[LAK] Mg-Y-Pt-Pd compound Mg₃Y₃PtPd₂ (No. 157), neutral Mg-on-Pd antisite defect (Mg(Pd)), 54-atom cell, μ_i = μ_i(pure element) (remark: doubtful: it includes the strain energy of another functional's geometry): formation energy = 2.40 eV
[optB88-vdW] S₂Se₂SnTa (No. 164), neutral Se vacancy (V(Se)), 24-atom cell, μ_i = μ_i(pure element) (remark: doubtful: it includes the strain energy of another functional's geometry): formation energy = 2.71 eV
[PBEsol] C₂GeInTi₄ (No. 187), neutral In vacancy (V(In)), 32-atom cell, μ_i = μ_i(pure element): formation energy = 2.49 eV
[HSE06] VNb₄O₁₂ (vanadium niobium oxide) (No. 1), neutral F at an interstitial site (Fᵢ), 34-atom cell, μ_i = μ_i(pure element) (remark: doubtful: it includes the strain energy of another functional's geometry): formation energy = -0.64 eV
[r2SCAN] In6GaAlN8 (Cm), neutral In vacancy (site 4 of 6), 32-atom cell, from the pure elements: formation energy = 6.23 eV
[PBEsol] Pt-Au-Cu compound Pt₂AuCu₉ (No. 123), neutral Cu-on-Au antisite defect (Cu(Au)), 48-atom cell, μ_i = μ_i(pure element): formation energy = 0.35 eV
[PBEsol] SrCoGe₂ (strontium cobalt germanide) (No. 166), neutral Sr vacancy (V(Sr)), 32-atom cell, μ_i = μ_i(pure element): formation energy = 2.95 eV
[PBEsol] ScInAl₆N₈ (scandium indium aluminum nitride) (No. 156), neutral N vacancy (V(N)) (site 6 of 8), 64-atom cell, μ_i = μ_i(pure element): formation energy = 5.09 eV
[r2SCAN] Cd₂Pb₆SeTe₇ (No. 6), neutral Cd vacancy (V(Cd)) (next to 6 Te), 32-atom cell, μ_i = μ_i(pure element) (remark: doubtful): formation energy = 1.77 eV
[LDA] Ti-Pd-In compound Ti₆PdIn (No. 200), neutral In vacancy (V(In)), 32-atom cell, μ_i = μ_i(pure element) (remark: doubtful: it includes the strain energy of another functional's geometry): formation energy = 3.91 eV
[r2SCAN+rVV10] ZrNiSi (zirconium nickel silicide) (No. 62), neutral Ni self-interstitial (Niᵢ), 24-atom cell, μ_i = μ_i(pure element): formation energy = 2.32 eV
[PET-OMAD-S (machine-learned potential)] CaMg4Au2 (P42/mnm), neutral Mg vacancy, 28-atom cell, from the pure elements: formation energy = 1.14 eV